Simulation summary

r²SCAN+U predicts that the (01-1) surface of Cs2Ni(NO3)4 (P-1) (ending in O over O and 2 Cs) has a Δz of surface O (positive away from the slab center) of 0.02 Å.
r²SCAN+rVV10 predicts that the (010) monoclinic Cd$_{3}$Se$_{2}$S surface (Cc) (Cd$_{2}$SeS-terminated, with Cd$_{2}$Se$_{2}$ beneath) has a Δz of surface Se (positive away from the slab center) of 0.24 Å, a Δz of surface Cd (positive away from the slab center) of -0.49 Å and a Δz of surface S (positive away from the slab center) of 0.13 Å.
r2SCAN gives the (110) tetragonal Mg$_{4}$Ni surface (I4/m) (Mg-terminated, with Mg and Ni beneath) a Δz of surface Mg (positive away from the slab center) of -0.06 Å.
r2SCAN gives the (010) surface of columbite-type MgV2O6 (Pbcn) (ending in 2 O over 2 O, 2 O and MgV2) a Δz of surface O (positive away from the slab center) of 0.69 Å.